First-principles data

[RPBE on r2SCAN+rVV10 geometries] short-circuited Mo(110)/Pca2_1-Hf0.5Zr0.5O2(001)/Mo(110) heterostructure, 8 cation planes thick, ordered alloy, bcc Mo strained to fit the film, abrupt single-domain model, polarization counted from cubic fluorite, with Al in place of all the outermost cations and 1/2 O removed for each outermost cation at its top interface (remark: not checked against measurements): up-minus-down polarization difference in n-type SBH, averaged over both electrodes = -0.78 eV, energy of the up-polarized state relative to the down-polarized state = -0.31 J/m^2
[LDA on r2SCAN+rVV10 geometries] (001)-oriented polar orthorhombic Hf0.5Zr0.5O2 (space group Pca2_1) between short-circuited titanium-terminated TiN(111) electrodes, 8 cation planes thick, ordered alloy, rock-salt TiN strained to fit the film, abrupt single-domain model, polarization counted from cubic fluorite, with 1/6 O removed for each outermost cation at its top interface (remark: not checked against measurements; a band edge is near the Fermi level in r2SCAN+rVV10, so carriers may spill into the film): up-minus-down polarization difference in n-type SBH, averaged over both electrodes = -0.06 eV
[PBEsol on r2SCAN+rVV10 geometries] short-circuited W(110)/Pca2_1-Hf0.5Zr0.5O2(001)/W(110) heterostructure, 8 cation planes thick, ordered alloy, bcc W strained to fit the film, abrupt single-domain model, polarization counted from cubic fluorite, with Nb in place of all the outermost cations and 1/2 O added for each outermost cation at its top interface (remark: not checked against measurements): up-minus-down polarization difference in n-type SBH, averaged over both electrodes = -0.25 eV, energy of the up-polarized state relative to the down-polarized state = -0.58 J/m^2
[LDA on r2SCAN+rVV10 geometries] a shorted capacitor of polar (Pca21) Hf0.5Zr0.5O2 (111) between Ru(0001) electrodes, 6 cation planes thick, ordered alloy, hcp Ru strained to fit the film, abrupt single-domain model, polarization counted from cubic fluorite, with 1/4 O removed for each outermost cation at its top interface (remark: not checked against measurements): up-minus-down polarization difference in n-type SBH, averaged over both electrodes = -0.01 eV, energy of the up-polarized state relative to the down-polarized state = 0.11 J/m^2
[r2SCAN+rVV10] short-circuited Al(111)/wurtzite Al0.67Sc0.33N(0001)/Al(111) capacitor, 8 cation planes thick, ordered alloy with zigzag chains of the rarer cation, fcc Al strained to fit the film, abrupt single-domain model, with 1/3 N removed for each outermost cation at its top interface (remark: not checked against measurements; an electrode reconstructed): up-minus-down polarization difference in n-type SBH, averaged over both electrodes = -0.25 eV, energy of the up-polarized state relative to the down-polarized state = 0.28 J/m^2, first-order estimate of the voltage applied to the top electrode for equal stability of both polarities = -0.13 V